Computed values

| crystal | symmetry | system | method | remark | enthalpy relative to the Pm-3m structure [meV/atom] |
|---|---|---|---|---|---|
| perovskite SrSnO3 | Pnma | at a pressure of 2.5 GPa | PET-MAD-S 1.6 (machine-learned potential) | - | -37.44 |
| cubic PbHfO3 | Pm-3m | at 4 GPa, started as Pmmm | DFT (PBEsol) | - | 0.00 |
| orthorhombic BaTiO3 | - | at a pressure of 4 GPa | rigid-ion Morse (force field) | - | 0.00 |
| Te | P3_121 | at a pressure of 4 GPa | PET-OMAD-S (machine-learned potential) | doubtful | -1.69 |
| LaAlO3 | I4/mcm | at a pressure of 9 GPa | DFT-LDA | - | -1.43 |